First-principles data

## Hf2MnPd9 [P4/mmm]
DFT (r2SCAN) results
resistivity times mean free path along worst axis: 35.1 ×10⁻¹⁶ Ω m²
spin polarisation of current: 10 %

## Fe3Mg3O8 [R-3m]
r2SCAN+U results
resistivity times mean free path along worst axis: 91.4 ×10⁻¹⁶ Ω m²
spin polarisation of current: -100 %

## Au4Ga2Sr3 [C2/m]
DFT (r2SCAN) results
resistivity times mean free path along worst axis: 34.9 ×10⁻¹⁶ Ω m²

## K6NbP4 [P6_3mc]
r2SCAN+rVV10 results
resistivity times mean free path along worst axis: 189 ×10⁻¹⁶ Ω m²
spin polarisation of current: -100 %